Q: What does RPBE on rescaled r2SCAN geometries give for H trapped at a vacancy of Ta in TaC (Fm-3m) (remark: not checked against measurements)?
A: The log10 of the vacancies per host atom needed to trap half of the H (100 °C) is -25.1, the log10 of the vacancies per host atom needed to trap half of the H (400 °C) is -14.2 and the log10 of the vacancies per host atom needed to trap half of the H (800 °C) is -9.2.

Q: What does RPBE on rescaled r2SCAN geometries give for the bound H–vacancy pair, with the vacancy on the Al site, in Ni$_{3}$Al (Pm-3m, #221) (remark: not checked against measurements; run without spin, though r2SCAN would give the crystal moments; run without spin, though it lies lower with spin)?
A: The log10 of the vacancies per host atom needed to trap half of the H (100 °C) is -5.3, the log10 of the vacancies per host atom needed to trap half of the H (400 °C) is -3.9 and the log10 of the vacancies per host atom needed to trap half of the H (800 °C) is -3.2.

Q: What does r2SCAN+rVV10 on rescaled r2SCAN geometries give for the bound H–vacancy pair, with the vacancy on the Al site, in Ta$_{2}$AlC (P6$_{3}$/mmc, #194) (remark: not checked against measurements)?
A: The log10 of the vacancies per host atom needed to trap half of the H (100 °C) is -16.4, the log10 of the vacancies per host atom needed to trap half of the H (400 °C) is -9.2 and the log10 of the vacancies per host atom needed to trap half of the H (800 °C) is -5.8.

Q: What does PBEsol on rescaled r2SCAN geometries give for the bound H–vacancy pair, with the vacancy on the Al site, in TiAlN$_{2}$ (I4$_{1}$/amd, #141) (remark: not checked against measurements; the lone vacancy reconstructs, with one Ti atom moved from its own site to a site of Al)?
A: The log10 of the vacancies per host atom needed to trap half of the H (100 °C) is -30.0, the log10 of the vacancies per host atom needed to trap half of the H (400 °C) is -16.6 and the log10 of the vacancies per host atom needed to trap half of the H (800 °C) is -10.4.

Task: estimate the r2SCAN+rVV10 on rescaled r2SCAN geometries result for H bound to a monovacancy in Zr (P6$_{3}$/mmc, #194) (remark: not checked against measurements).
Answer: log10 of the vacancies per host atom needed to trap half of the H (100 °C) -4.5, log10 of the vacancies per host atom needed to trap half of the H (400 °C) -2.6 and log10 of the vacancies per host atom needed to trap half of the H (800 °C) -1.8

Task: estimate the RPBE on rescaled r2SCAN geometries result for the bound H–vacancy pair, with the vacancy on the C site, in Ti$_{2}$CN (I4$_{1}$/amd, #141) (remark: not checked against measurements; the lone vacancy reconstructs, with one N atom moved from its own site to a site of C).
Answer: log10 of the vacancies per host atom needed to trap half of the H (100 °C) -28.7, log10 of the vacancies per host atom needed to trap half of the H (400 °C) -16.0 and log10 of the vacancies per host atom needed to trap half of the H (800 °C) -10.1

Q: What does RPBE on rescaled r2SCAN geometries give for H bound to a monovacancy in V (Im-3m, #229) (remark: not checked against measurements; run without spin, though r2SCAN would give the crystal moments)?
A: The log10 of the vacancies per host atom needed to trap half of the H (100 °C) is -5.4, the log10 of the vacancies per host atom needed to trap half of the H (400 °C) is -3.1 and the log10 of the vacancies per host atom needed to trap half of the H (800 °C) is -2.0.

Task: estimate the DFT-r2SCAN result for the bound H–vacancy pair, with the vacancy on the N site, in TaN (P-6m2, #187) (remark: not checked against measurements).
Answer: log10 of the vacancies per host atom needed to trap half of the H (100 °C) -9.3, log10 of the vacancies per host atom needed to trap half of the H (400 °C) -5.6 and log10 of the vacancies per host atom needed to trap half of the H (800 °C) -4.0

Task: estimate the DFT-r2SCAN result for the bound H–vacancy pair, with the vacancy on the Al site, in Mo$_{3}$Al (Pm-3n, #223) (remark: not checked against measurements).
Answer: log10 of the vacancies per host atom needed to trap half of the H (100 °C) -13.8, log10 of the vacancies per host atom needed to trap half of the H (400 °C) -7.9 and log10 of the vacancies per host atom needed to trap half of the H (800 °C) -5.2

Q: What does DFT-r2SCAN give for H trapped at a vacancy of V in V2N (P-31m) (remark: not checked against measurements)?
A: The log10 of the vacancies per host atom needed to trap half of the H (100 °C) is -3.6, the log10 of the vacancies per host atom needed to trap half of the H (400 °C) is -2.4 and the log10 of the vacancies per host atom needed to trap half of the H (800 °C) is -1.8.

Q: What does PBEsol on rescaled r2SCAN geometries give for the bound H–vacancy pair, with the vacancy on the V site, in VSi$_{2}$ (P6$_{2}$22, #180) (remark: not checked against measurements)?
A: The log10 of the vacancies per host atom needed to trap half of the H (100 °C) is -7.2, the log10 of the vacancies per host atom needed to trap half of the H (400 °C) is -4.4 and the log10 of the vacancies per host atom needed to trap half of the H (800 °C) is -3.1.

Task: estimate the DFT-r2SCAN result for the bound H–vacancy pair, with the vacancy on the Pd site, in Pd$_{2}$Si (P-62m, #189) (lowest in energy of the symmetry-distinct Pd sites) (remark: not checked against measurements).
Answer: log10 of the vacancies per host atom needed to trap half of the H (100 °C) -4.6, log10 of the vacancies per host atom needed to trap half of the H (400 °C) -2.3 and log10 of the vacancies per host atom needed to trap half of the H (800 °C) -1.2